First-principles data

Within DFT-PBEsol, 1T-TiSe2 in P-3m1 is found to have an electronic DOS in a window of about ±0.2 eV centered on the Fermi energy of 0.319 states/eV per atom and an average band velocity magnitude at E_F of 4.282 10⁵ m/s.
the (11-20) MoZrN2 surface in P-6m2 (4.4 Å thick film) was studied in DFT-PBEsol, where its electronic DOS in a window of about ±0.2 eV centered on the Fermi energy equals 0.764 states/eV per atom.
the (110) TaMgN2 surface in P4/mmm (8.7 Å thick film) was studied in DFT-PBEsol, where its electronic DOS in a window of about ±0.2 eV centered on the Fermi energy equals 0.172 states/eV per atom.
the (11-20) Al2V3TiC2 surface in P3m1 (7.3 Å thick film) was studied in DFT-PBEsol, where its electronic DOS in a window of about ±0.2 eV centered on the Fermi energy equals 0.680 states/eV per atom.
the (0001) C40 VSi2 surface (6.3 Å thick film) was studied in DFT (LDA), where its electronic DOS in a window of about ±0.2 eV centered on the Fermi energy equals 0.938 states/eV per atom, its spin polarization near E_F equals -7.14 % and its maximum atom-resolved spin moment equals 0.762 μ_B.
Within DFT-PBEsol, the (10-10) surface of Zr2NbN3 in P-3m1 (8.4 Å film) is found to have an electronic DOS in a window of about ±0.2 eV centered on the Fermi energy of 0.580 states/eV per atom.
Within rev-vdW-DF2, the (10-10) TaVC2 surface in R-3m (4.4 Å thick film) is found to have an electronic DOS in a window of about ±0.2 eV centered on the Fermi energy of 0.738 states/eV per atom.
Within DFT-PBE, RhPtAl2 in P4/mmm is found to have an electronic DOS in a window of about ±0.2 eV centered on the Fermi energy of 0.409 states/eV per atom and an average band velocity magnitude at E_F of 6.037 10⁵ m/s.
the (100) CdPt2Sr2 surface in Immm (4.5 Å thick film) was studied in DFT-r2SCAN (remark: doubtful), where its electronic DOS in a window of about ±0.2 eV centered on the Fermi energy equals 0.278 states/eV per atom.
SnCu2Ag in P21/m was studied in PBE+D3(BJ), where its electronic DOS in a window of about ±0.2 eV centered on the Fermi energy equals 0.255 states/eV per atom.
The (10-11) surface of Ga3Ge2 in R-3m (5.3 Å film) was studied in DFT-r2SCAN (remark: doubtful), where its electronic DOS in a window of about ±0.2 eV centered on the Fermi energy equals 0.480 states/eV per atom.
Within r2SCAN+rVV10, the (110) NiFeMn surface in I4mm (3.4 Å thick film) is found to have an electronic DOS in a window of about ±0.2 eV centered on the Fermi energy of 0.555 states/eV per atom, a spin polarization near E_F of -52.53 % and a maximum atom-resolved spin moment of 3.886 μ_B.